Task: estimate the PBEsol result for Ta5C3N3 (C2/m).
Answer: net magnetic moment μ 0.00 μB/atom

Q: What does a learned potential (on structures that it relaxed and DFT didn't) give for TcSrO3 (Pnma) (ion: H, by: interstitial, directions: 3)?
A: The Em (H_i, 3D, MLIP) is 0.49 eV.

Task: estimate the PBEsol result for the FeReB4 (011) surface (Pmma).
Answer: γ_surf 3.19 J/m2

Task: estimate the r²SCAN result for K4CuCl5 (P21/m).
Answer: energy of the self-trapped hole level above the valence band maximum 1.69 eV and hole self-trapping energy 0.86 eV

Task: estimate the r2SCAN+U+rVV10 result for black dioptase (CuSiO3) (R-3).
Answer: enthalpy of formation -2.12 eV/atom

Task: estimate the r²SCAN result for In2ZnGeN4 (I-4).
Answer: calculated band gap 0.67 eV

Task: estimate the RPA, on RPBE's structures result for the D024 Pd3Hf (0001) surface (sites: 2).
Answer: H adsorption energy (RPA) -0.66 eV, RPA adsorption energy of CO -0.64 eV and RPA relative adsorption energy Ead(H) − Ead(CO) -0.02 eV

Task: estimate the RPBE result for the Au2Y (110) surface (I4/mmm).
Answer: RPBE molecular adsorption energy of CO2 -0.48 eV